First-principles data

DFT (r2SCAN) run on CaPb2Bi2 in R-3m finished: net spin moment = 0.00 μB/atom
DFT (r2SCAN) run on Si₃N₄ in No. 12 finished: G = 105 GPa, Young's modulus (Y) = 264 GPa [experimental value: Si3N4 (P63/m): shear modulus 122 GPa (ceramic, 298 K, hot-pressed with Y2O3 sintering aid), Young's modulus 310 GPa (ceramic, hot-pressed, Si3N4 > 95%)]
DFT (r2SCAN) run on Mg2Pd5Hg5Te2 in Cmcm finished: formation enthalpy = -0.41 eV/atom
DFT (r2SCAN) run on PtCoFe₂ in No. 123 finished: mean atomic volume = 12.7 A^3/atom
DFT (r2SCAN) run on Cu₂SrGeS₄ in No. 152 finished: B0 = 65 GPa
r2SCAN+D4 run on Lu₃C in No. 164 (remark: the magnetic order is undecided) finished: net spin moment = 0.15 μB/atom
DFT (r2SCAN) run on La3Fe2Sb6 in P2/c finished: maximum on-site magnetic moment = 3.01 μ_B, magnetisation μ0M = 0.00 T, abs((N_↑ − N_↓)/(N_↑ + N_↓)) at EF = 0.00 %, energy advantage of parallel spin alignment over the best alternative arrangement = -85.2 meV per magnetic atom
DFT (r2SCAN) run on Sr₃SbI₃ in No. 214 finished: net spin moment = 0.00 μB/atom